[hybrid DFT (HSE06)] MgGa2SSe3 in P1, -1% uniaxial strain along [001] (remark: doubtful: two programs disagree under PBEsol): shortest Ga–neighbor distance in the first coordination shell = 2.293 Å
[DFT (PBEsol)] In2GaAs3 in C2/m: shortest Ga–neighbor distance in the first coordination shell = 2.731 Å, longest Ga–neighbour distance in the first coordination sphere = 3.277 Å